Computed values

Q: What does PET-OMAD-S (machine-learned potential) give for a neutral missing Pt atom in tetragonal Ta4Pt [#87] (25-atom cell, Ta-rich)?
A: The energy of formation is 2.64 eV.

Q: What does HSEsol give for a neutral Ge vacancy in Sc2RhGeSi [C2/m] (30-atom cell)?
A: The near-Fermi-level density of states (DOS, window half-width ≈ 0.4 eV) is 0.462 states/eV per atom.

Task: estimate the HSE03+SOC result for a (110)-oriented film of Mg8La (about 14 Å thick ({100} on the underlying cubic axes), with Ca for the outermost Mg).
Answer: theoretical energy gap 0.00 eV

Task: estimate the PBEsol result for the (010) surface of Ca2Pt2GaSn3 [Cm] (4.4 Å film) (remark: doubtful).
Answer: near-Fermi-level density of states (DOS, window half-width ≈ 0.2 eV) 0.342 states/eV per atom

Q: What does PBEsol give for the tetragonal BaMnRuP2 (1 0 0) surface [#119] (7.8 Å film)?
A: The near-Fermi-level density of states (DOS, window half-width ≈ 0.2 eV) is 0.676 states/eV per atom, the spin polarization P close to the Fermi level is -27.85 % and the maximum site-projected spin moment is 2.781 Bohr magnetons.

Task: estimate the HSE03 result for the hexagonal Fe3As (0001) surface [#194] (6.3 Å film).
Answer: theoretical energy gap 0.00 eV

Task: estimate the HSE06 result for a Na substitutional on Sn in rutile tin(IV) oxide (12.5% Na).
Answer: theoretical energy gap between occupied and unoccupied states 0.336 eV, total magnetic moment per cell 3 Bohr magnetons and maximum site-projected spin moment 0.505 Bohr magnetons

Q: What does LDA give for a Cr substitutional on vanadium in trigonal VWTaC3 [#156] (1 in 4) (remark: doubtful: it includes the strain energy of another functional's geometry)?
A: The energy of substitution is 1.55 eV.

Task: estimate the HSE06 result for the tetragonal Ca4Sb2N (1 0 0) surface [#139] (9.5 Å film).
Answer: near-Fermi-level density of states (DOS, window half-width ≈ 0.2 eV) 0.720 states/eV per atom

Task: estimate the PBEsol result for monoclinic TaTi2Si3 [#10].
Answer: B_0 153 GPa

Task: estimate the LDA result for a Cu substitutional on Sn in chalcopyrite cadmium tin diarsenide [#122] (1 in 8).
Answer: energy of substitution 1.62 eV

Task: estimate the r2SCAN+D3(BJ)-ATM result for a N substitutional on O in hexagonal lanthanum yttriate (LaYO3) [#191] (1 in 18).
Answer: total magnetic moment per cell 1 Bohr magnetons and maximum site-projected spin moment 0.758 Bohr magnetons

Task: estimate the r2SCAN result for the monoclinic K2CdSnS4 (1 0 0) surface [#5] (10.6 Å film).
Answer: theoretical E_g (direct) 2.325 eV

Q: What does PBEsol+D3(BJ) give for the (001) surface of SrSnF6 [Fm-3m] (13.1 Å film)?
A: The VBM depth below vacuum is 8.70 eV.

Task: estimate the r2SCAN result for Cu substituting for Ag (14-fold site) in SrAg6Sn2 [P4/mmm] (1 in 24).
Answer: a 4.700 Å, lattice constant c 8.944 Å, average nearest-neighbor distance at the 14-coordinate dopant site 2.971 Å and ΔV/V (per-atom volumes) -0.744 %

Q: What does GAM give for the orthorhombic TiMo6 (1 0 0) surface [#69] (7.8 Å film)?
A: The theoretical energy gap is 0.00 eV.

Q: What does optB88-vdW give for a neutral S-on-Te antisite (site 2 of 3) in Nb2W2S5Te3 [P3m1] (36-atom cell, from the pure elements) (remark: doubtful: it includes the strain energy of another functional's geometry)?
A: The energy of formation is -1.94 eV.

Q: What does SOGGA11 give for a Mg substitutional on Sn in trigonal IrSn [#164] (1 in 18) (remark: doubtful: it includes the strain energy of another functional's geometry)?
A: The energy of substitution is 0.97 eV.

Task: estimate the PBEsol result for a Ge substitutional on Si in tetragonal Y2Pd5Si2 [#123] (1 in 8).
Answer: energy of substitution 0.47 eV

Q: What does PBEsol give for the rhombohedral BaNi2Ge (11-20) surface [#166] (8.2 Å film)?
A: The work function is 3.07 eV.

Task: estimate the GAM result for a Si substitutional on Cu in monoclinic Cu2SnTe3 [#8] (1 in 10).
Answer: near-Fermi-level density of states (DOS, window half-width ≈ 0.4 eV) 0.367 states/eV per atom

Q: What does r2SCAN give for the (11-20) surface of YNi4ZnSn2 [R-3m] (8.4 Å film)?
A: The γ_surf is 1.36 J/m².

Task: estimate the BEEF-vdW result for tetragonal Rh8Cu [#139].
Answer: theoretical energy gap 0.00 eV

Q: What does r2SCAN+D3(BJ) give for Nb2O5 [P21/m]?
A: The theoretical energy gap is 3.04 eV.
In the lab, Nb2O5 (amorphous) shows a band gap of 3.4 eV.

Task: estimate the r2SCAN result for the (110) surface of Ti8Ir2Ga [C2/m] (4.1 Å film).
Answer: γ_surf 2.11 J/m²

Task: estimate the r2SCAN result for a neutral missing K atom in tetragonal KBC4N4 [#88] (40-atom cell, from the pure elements).
Answer: energy of formation 7.62 eV

Task: estimate the r2SCAN-L result for the tetragonal CaNi4Sb2 (1 0 0) surface [#136] (11.3 Å film).
Answer: work function 3.79 eV

Task: estimate the HSE06+D3 result for a freestanding sheet of monoclinic MgB2F8 [#12] (2 layers).
Answer: theoretical energy gap 10.41 eV

Task: estimate the r2SCAN result for Cd5Sn3S8 [Pmm2].
Answer: V/N 22.0 Å3/atom

Q: What does HSE06 give for a neutral missing O atom in tetragonal Y2Sc4Ge3O2 [#139] (33-atom cell)?
A: The near-Fermi-level density of states (DOS, window half-width ≈ 0.4 eV) is 0.465 states/eV per atom.

Q: What does HSE06 give for orthorhombic Mg8Au3Bi2 [#65]?
A: The near-Fermi-level density of states (DOS, window half-width ≈ 0.4 eV) is 0.228 states/eV per atom.

Task: estimate the PET-MAD-S 1.6 (machine-learned potential) result for trigonal HfTi2SiC4 [#156].
Answer: B_0 164 GPa